Mg4IrCu intermetallic (P4/mmm), (101)-oriented surface, thickness t = 9.1 Å | DFT-HSE06 | D(E) averaged from about 0.2 eV below to about 0.2 eV above EF 0.262 states/eV per atom
Ca3MgIn intermetallic (Cmcm), (001)-oriented surface, thickness t = 5.4 Å | DFT-HSE06 | D(E) averaged from about 0.2 eV below to about 0.2 eV above EF 0.577 states/eV per atom
molybdenum cobalt boride (Mo2CoB2) (Immm), (100)-oriented surface, thickness t = 9.4 Å | DFT-PBEsol | D(E) averaged from about 0.2 eV below to about 0.2 eV above EF 0.599 states/eV per atom
Ti2V2C3 (C2/m), (010) surface, 7.5 Å film | DFT-r2SCAN | D(E) averaged from about 0.2 eV below to about 0.2 eV above EF 0.463 states/eV per atom